InGaZnO4 (amorphous, low density, 5.24 g/cm³), O atom (bonded to 2 In and 1 Ga; to 2 In, 1 Ga and 1 Zn without the defect; 3.30 Å from the defect) at an O vacancy with one H 3.9 Å away (charge -1; as H on metal; the missing O was bonded to 2 In and 1 Ga; the metals nearest to the vacant site are In at 1.6 Å, In at 2.0 Å, In at 2.9 Å, In at 3.5 Å and Ga at 3.5 Å) by r²SCAN (remark: not checked against measurements; a learned potential made the glass; metals trap two of the electrons, and in HSE06 such forms are almost never as stable as charge +1; without the cell's charged background, about 0.2 eV higher per unit of positive charge; with the core hole its sign may differ) -> initial-state O 1s binding energy relative to the average for oxygen in the defect-free film -0.14 eV, change in the atom's initial-state O 1s binding energy on introducing the defect 0.12 eV
beta-Si3N4 [P63/m], Hf on Si's site next to Mg on Si's site, charge -1, spin 1/2, about Cs symmetry, nucleus: Mg with 4 N at 1.90 to 2.01 Å, part of the defect, 2.01 Å from the atom with the most spin by DD-PBE0 on HSE06 geometries -> ∫(ρ↑ − ρ↓) dV over the atom's Voronoi cell -0.002 electrons
gaseous TeH(NMe2), name: (dimethylamido)hydridotellurium by binary-encounter-Bethe (BEB) theory on G0W0 levels//ωB97X-D3(BJ) (remark: this method missed its lab check) -> maximum total electron-impact ionization cross section 14.5 Å²
indium(III) phosphide (InP), pair made of O at the P position and O at the P position (O_{P}–O_{P}), charge +1, spin 1/2, about Cs symmetry, nucleus: In with 1 O at 2.43 Å and 2 P at 2.62 Å, with the most spin by HSE06 (remark: this charge is never the stable one; the isotropic part lacks core polarization) -> ¹¹⁵In hyperfine A-tensor eigenvalue with the smallest absolute value 4277 MHz, A(¹¹⁵In) principal value (second largest in magnitude) 4279 MHz, largest-magnitude principal component of the indium-115 hyperfine interaction 4520 MHz
product-side complex of the gas-phase protolysis Mo(N(CH3)2)4 + HI = Mo(N(CH3)2)3I + HN(CH3)2, spin singlet by ωB97X-D3(BJ) -> Mo-N bond length (bond that breaks during the reaction) 2.49 angstrom, MBO(Mo–N) for the bond broken during the reaction 0.24, H-I bond length (bond that breaks during the reaction) 2.65 angstrom, MBO(H–I) for the bond broken during the reaction 0.05, d(Mo–I) for the bond formed by the reaction 2.70 angstrom, bond order (Mayer) of the Mo–I bond formed on going from reactants to products 0.90
amorphous-phase La2Si2O7, reaction Si-O + CH3OH → Si-OCH3 + H-O of one molecule with one Si-O bond, representative scissile bond of 1.66 Å, attacked Si center 4-fold coordinated by O, departing O 2-fold by Si with a bond angle of 118° by r2SCAN on r2SCAN+rVV10 geometries (remark: barely checked against measurements; a learned potential made the glass; other bonds change too; probably about 0.2 eV too low, to judge by coupled cluster on molecules; the search is unsure in glasses with a metal; includes the molecule's move from another atom, where it may react more easily) -> barrier height from the molecule's lowest-energy configuration adjacent to the bond 1.24 eV
MoC [P-6m2], Ir migration by the vacancy mechanism, on Mo's site, paired with a vacancy of Mo by PBEsol on r2SCAN geometries (remark: the same calculation in r2SCAN missed its lab check) -> Ea for diffusion at constant cv 3.15 eV
bond-breaking step H2O* → OH* + hydrogen adatom on ruthenium (10-15) with a preadsorbed C2H5 density of 5.9 nm⁻², surface cell area 1.35 nm² by harmonic transition-state theory on r2SCAN+rVV10//rev-vdW-DF2 (remark: the same calculation in rev-vdW-DF2 missed its lab check on clean surfaces' barriers; the layer has a lower arrangement that the search missed; the search may have missed a lower arrangement of the layer; any barrier to entering the layer is left out) -> log10 of the reactive sticking coefficient at 300 °C, neglecting site blocking by the layer -3.0
Ir(111) surface with a 1/4 ML (2×2) oxygen overlayer in fcc hollow sites, C atom (in C3H9AlN; bonded to 3 H and N; one of 3 alike) of reacted AlH3(NMe3) (split into C3H11AlN (on Ir and O) and H (on Ir)), surface coverage 0.98 nm⁻² by r2SCAN on r2SCAN+rVV10 geometries (remark: other products may be lower) -> Bader atomic charge q(C) in the electronic ground state 0.24 e, highest minus lowest initial-state C 1s core-level shift (CLS) among like atoms 0.09 eV
non-crystalline In-Ga oxide of metal composition In:Ga = 3:1, In atom (bonded to 5 O and 1 H; to 5 O without the defect; 2.38 Å from the defect) at two interstitial H from a split H2 (charge 0; as one H on metal and a hydroxyl; the metals nearest to either H are In at 1.9 Å, In at 2.4 Å, Ga at 2.4 Å, In at 2.5 Å and In at 2.9 Å) by r²SCAN (remark: not checked against measurements; a learned potential made the glass; with the core hole its sign may differ) -> initial-state In 1s binding energy relative to the average for indium in the defect-free film 0.47 eV, change in the atom's initial-state In 1s binding energy on introducing the defect 0.11 eV
H_i defect in amorphous In-Sn oxide, cation ratio In:Sn = 9:1, 153-atom supercell, sample 4 by HSE06 (remark: a learned potential made the glass; not checked against measurements; the RPA puts such levels lower in energy) -> +1/-1 charge-state transition level measured downward from the CBM (each charge at its preferred site, non-hydride configurations excluded at -1) -1.36 eV, trap depth below EC of the (+1/-1) level, with the energetically preferred site taken for each charge -1.14 eV
wurtzite Al0.86Sc0.14N(0001) thin-film capacitor with its top and bottom Al(111) electrodes shorted together, 8 cation monolayers, minority cation in zigzag chains, fcc Al lattice-matched to the film, abrupt monodomain model, interface on the head side of the polarization by r2SCAN+rVV10 (remark: not checked against measurements; an electrode reconstructed) -> areal number density of aluminum–aluminum contacts between film and electrode 8.2 per nm², shortest contact length between film Al and electrode Al atoms 2.73 angstrom, average Al(film)–Al(electrode) contact distance 2.79 angstrom, Sc(film)–Al(electrode) contacts per unit interface area 4.9 per nm², shortest distance from a film scandium atom to an electrode aluminum atom 2.97 angstrom, ⟨d⟩ of Sc(film)–Al(electrode) contacts 3.04 angstrom